MACE-MPA-0 (machine-learned potential) run on Ni4TiSi3 (Cmm2) finished: polycrystalline shear modulus in the Voigt-Reuss-Hill approximation = 38.71 GPa, VRH-averaged elastic modulus E = 106.7 GPa, polycrystalline Poisson's ratio ν (Hill average) = 0.378, polycrystalline P-wave velocity = 5.560 km/s, vt (polycrystal) = 2.462 km/s, elastic-constant Debye temperature TD = 362.1 K
PET-OMAD-S (machine-learned potential) run on WNb₂Mo₄ (R3m) finished: polycrystalline shear modulus in the Voigt-Reuss-Hill approximation = 28.10 GPa, VRH-averaged elastic modulus E = 80.85 GPa, elastic stiffness c11 = 308.1 GPa, elastic stiffness c12 = 158.7 GPa, elastic stiffness c13 = 171.0 GPa, elastic stiffness c33 = 370.8 GPa
PET-OMat-S+D3(BJ) (machine-learned potential) run on MgCd2Hg2S5 (R3m) finished: polycrystalline shear modulus in the Voigt-Reuss-Hill approximation = 15.77 GPa, VRH-averaged elastic modulus E = 43.30 GPa, elastic stiffness c11 = 83.84 GPa, elastic stiffness c12 = 46.12 GPa, elastic stiffness c13 = 40.76 GPa, elastic stiffness c33 = 88.17 GPa
PET-OMat-S (machine-learned potential) run on ZrMoSi (P6̄2m) finished: polycrystalline shear modulus in the Voigt-Reuss-Hill approximation = 86.15 GPa, VRH-averaged elastic modulus E = 220.9 GPa, energy difference ΔE with respect to the Pnma phase = 56.27 meV per atom, polycrystalline Poisson's ratio ν (Hill average) = 0.282, polycrystalline P-wave velocity = 6.347 km/s, vt (polycrystal) = 3.496 km/s
CHGNet 0.3.0 (machine-learned potential) run on Y₂Pd₂In (P4/mbm), in the Np₂Pd₂In lattice (remark: doubtful: it relaxed to a cell whose proportions differ from the given one's by over 8%) finished: polycrystalline shear modulus in the Voigt-Reuss-Hill approximation = 9.43 GPa, VRH-averaged elastic modulus E = 27.15 GPa, elastic stiffness c11 = 87.30 GPa, elastic stiffness c12 = 71.84 GPa, elastic stiffness c13 = 69.50 GPa, elastic stiffness c33 = 83.53 GPa
PET-OMat-S (machine-learned potential) run on Hf3Nb2O10 (R-3m) finished: polycrystalline shear modulus in the Voigt-Reuss-Hill approximation = 125.9 GPa, VRH-averaged elastic modulus E = 322.6 GPa, elastic stiffness c11 = 404.6 GPa, elastic stiffness c12 = 141.5 GPa, elastic stiffness c13 = 188.9 GPa, elastic stiffness c33 = 359.9 GPa
PET-OMAD-S (machine-learned potential) run on In₃GaAs₃Sb (P4/mmm) finished: polycrystalline shear modulus in the Voigt-Reuss-Hill approximation = 20.92 GPa, VRH-averaged elastic modulus E = 56.28 GPa, elastic stiffness c11 = 91.19 GPa, elastic stiffness c12 = 72.94 GPa, elastic stiffness c13 = 20.41 GPa, elastic stiffness c33 = 135.8 GPa
PET-OMat-S (machine-learned potential) run on Pd5Ag2Se (I4mm), on the lattice of Pd5Ag2Te finished: polycrystalline shear modulus in the Voigt-Reuss-Hill approximation = 19.80 GPa, VRH-averaged elastic modulus E = 55.54 GPa, elastic stiffness c11 = 98.64 GPa, elastic stiffness c12 = 89.73 GPa, elastic stiffness c13 = 87.17 GPa, elastic stiffness c33 = 144.1 GPa
DFT (PBEsol) run on Zn₂HfSe₄ (I4̄2m) finished: polycrystalline shear modulus in the Voigt-Reuss-Hill approximation = 15.69 GPa, VRH-averaged elastic modulus E = 40.83 GPa, elastic stiffness c11 = 47.81 GPa, elastic stiffness c12 = 28.34 GPa, elastic stiffness c13 = 26.32 GPa
PET-MAD-S 1.6+D3(BJ) (machine-learned potential) run on La₂Te₂HF (P6̄m2) finished: polycrystalline shear modulus in the Voigt-Reuss-Hill approximation = 44.11 GPa, VRH-averaged elastic modulus E = 109.4 GPa, elastic stiffness c11 = 133.4 GPa, elastic stiffness c12 = 55.30 GPa, elastic stiffness c13 = 33.12 GPa, elastic stiffness c33 = 124.6 GPa
MACE-MPA-0 (machine-learned potential) run on Nb₂Fe₂In (P4/mbm) finished: polycrystalline shear modulus in the Voigt-Reuss-Hill approximation = 59.89 GPa, VRH-averaged elastic modulus E = 157.5 GPa, elastic stiffness c11 = 215.1 GPa, elastic stiffness c12 = 117.3 GPa, elastic stiffness c13 = 107.9 GPa, elastic stiffness c33 = 186.0 GPa
MACE-MPA-0 (machine-learned potential) run on Ce₂FeRuSi₂ (P4̄m2) finished: polycrystalline shear modulus in the Voigt-Reuss-Hill approximation = 28.11 GPa, VRH-averaged elastic modulus E = 72.98 GPa, elastic stiffness c11 = 154.1 GPa, elastic stiffness c12 = 72.20 GPa, elastic stiffness c13 = 25.90 GPa, elastic stiffness c33 = 62.71 GPa
SevenNet-0 (machine-learned potential) run on CuCdGaS₃ (Cc), P1 ordering, 71% unlike pairs finished: polycrystalline shear modulus in the Voigt-Reuss-Hill approximation = 21.66 GPa, VRH-averaged elastic modulus E = 58.16 GPa, frequency of the highest optical mode at Γ in the computed cell = 333.8 cm^-1, relative energy E_rel (reference: Cm ordering) = 1.327 meV per atom, polycrystalline Poisson's ratio ν (Hill average) = 0.343, polycrystalline P-wave velocity = 4.516 km/s
SevenNet-l3i5 (machine-learned potential) run on PtCd₇ (Fm3̄m) finished: polycrystalline shear modulus in the Voigt-Reuss-Hill approximation = 6.39 GPa, VRH-averaged elastic modulus E = 18.64 GPa, elastic stiffness c11 = 88.62 GPa, elastic stiffness c12 = 69.71 GPa, elastic stiffness c44 = 4.89 GPa, polycrystalline Poisson's ratio ν (Hill average) = 0.459
MACE-MPA-0 (machine-learned potential) run on Na₂ScRuO₆ (Fm3̄m) finished: polycrystalline shear modulus in the Voigt-Reuss-Hill approximation = 50.20 GPa, VRH-averaged elastic modulus E = 132.7 GPa, elastic stiffness c11 = 256.2 GPa, elastic stiffness c12 = 58.16 GPa, elastic stiffness c44 = 30.68 GPa, polycrystalline Poisson's ratio ν (Hill average) = 0.322
MACE-MPA-0 (machine-learned potential) run on CdZn7Te8 (R3m) finished: polycrystalline shear modulus in the Voigt-Reuss-Hill approximation = 18.77 GPa, VRH-averaged elastic modulus E = 49.31 GPa, elastic stiffness c11 = 74.07 GPa, elastic stiffness c12 = 31.14 GPa, elastic stiffness c13 = 26.15 GPa, elastic stiffness c33 = 81.33 GPa
PET-MAD-S 1.6+D3(BJ) (machine-learned potential) run on MgZn3Se4 (P-43m) finished: polycrystalline shear modulus in the Voigt-Reuss-Hill approximation = 26.22 GPa, VRH-averaged elastic modulus E = 68.59 GPa, elastic stiffness c11 = 81.30 GPa, elastic stiffness c12 = 48.52 GPa, elastic stiffness c44 = 35.94 GPa, polycrystalline Poisson's ratio ν (Hill average) = 0.308
PET-OMat-S (machine-learned potential) run on TiTa (Pmmn) finished: polycrystalline shear modulus in the Voigt-Reuss-Hill approximation = 32.55 GPa, VRH-averaged elastic modulus E = 90.49 GPa, polycrystalline Poisson's ratio ν (Hill average) = 0.390, polycrystalline P-wave velocity = 4.109 km/s, vt (polycrystal) = 1.744 km/s, elastic-constant Debye temperature TD = 225.0 K
rVV10 run on Sn₄H₆Cl₁₀Ge₄ (P1̄) finished: polycrystalline shear modulus in the Voigt-Reuss-Hill approximation = 5.14 GPa, VRH-averaged elastic modulus E = 13.45 GPa, polycrystalline Poisson's ratio ν (Hill average) = 0.309
r2SCAN meta-GGA run on MgB₂Se₄ (I4/m), in the MgB₂S₄ lattice finished: polycrystalline shear modulus in the Voigt-Reuss-Hill approximation = 34.77 GPa, VRH-averaged elastic modulus E = 90.49 GPa, elastic stiffness c11 = 104.2 GPa, elastic stiffness c12 = 60.25 GPa, elastic stiffness c13 = 44.16 GPa
PET-OMat-S (machine-learned potential) run on Ni9ZnGa2 (P4/mmm) finished: polycrystalline shear modulus in the Voigt-Reuss-Hill approximation = 70.52 GPa, VRH-averaged elastic modulus E = 186.7 GPa, elastic stiffness c11 = 227.5 GPa, elastic stiffness c12 = 151.2 GPa, elastic stiffness c13 = 152.0 GPa, elastic stiffness c33 = 227.1 GPa
DFT (PBEsol) run on Ag₂CdCl₄ (C2/m) finished: polycrystalline shear modulus in the Voigt-Reuss-Hill approximation = 8.97 GPa, VRH-averaged elastic modulus E = 24.26 GPa, polycrystalline Poisson's ratio ν (Hill average) = 0.353, polycrystalline P-wave velocity = 2.889 km/s, vt (polycrystal) = 1.378 km/s
PET-OMat-S (machine-learned potential) run on In₂SnGeS₄ (P2/m) finished: polycrystalline shear modulus in the Voigt-Reuss-Hill approximation = 20.62 GPa, VRH-averaged elastic modulus E = 55.23 GPa, polycrystalline Poisson's ratio ν (Hill average) = 0.339, polycrystalline P-wave velocity = 4.117 km/s, vt (polycrystal) = 2.031 km/s, elastic-constant Debye temperature TD = 239.4 K
EAM (force field) run on Ta₃W₃Ti₂ (Immm) finished: polycrystalline shear modulus in the Voigt-Reuss-Hill approximation = 78.99 GPa, VRH-averaged elastic modulus E = 208.3 GPa, polycrystalline Poisson's ratio ν (Hill average) = 0.318, polycrystalline P-wave velocity = 4.523 km/s, vt (polycrystal) = 2.335 km/s, elastic-constant Debye temperature TD = 302.4 K